First-principles data

With r2SCAN, we obtain for the (N_B–B_N) defect complex in hexagonal BN (at the measured lattice, charge 0, C1 but nearly Cs symmetry, atom: the defect's N, with 2 B and 1 N as neighbours) a highest single-atom vibrational wavenumber with all other atoms frozen of 1300 1/cm, a second-highest vibrational wavenumber from the single-atom partial Hessian (all other atoms frozen) of 872 1/cm and a lowest principal Einstein frequency of the atom with the rest of the lattice held fixed of 358 1/cm.
With r2SCAN, we obtain for the (Si_Al–N_O) defect complex in rhombohedral perovskite LaAlO₃ (charge +1, C1 symmetry, atom: the defect's Si, with 5 O and 1 N as neighbours) a highest single-atom vibrational wavenumber with all other atoms frozen of 529 1/cm, a second-highest vibrational wavenumber from the single-atom partial Hessian (all other atoms frozen) of 469 1/cm and a lowest principal Einstein frequency of the atom with the rest of the lattice held fixed of 441 1/cm.
With r2SCAN, we obtain for the (N_O–N_O) defect complex in anatase (TiO₂) (charge +4, C2 symmetry, atom: one of the defect's two N, with 1 N and 2 Ti as neighbours) a highest single-atom vibrational wavenumber with all other atoms frozen of 1660 1/cm, a second-highest vibrational wavenumber from the single-atom partial Hessian (all other atoms frozen) of 358 1/cm and a lowest principal Einstein frequency of the atom with the rest of the lattice held fixed of 261 1/cm.
With HSE06 at r2SCAN's lattice, we obtain for the (Y_Al–Si_Al) defect complex in wurtzite AlN (charge 0, C1 symmetry, atom: the defect's Si, with 4 N as neighbours) a highest single-atom vibrational wavenumber with all other atoms frozen of 565 1/cm.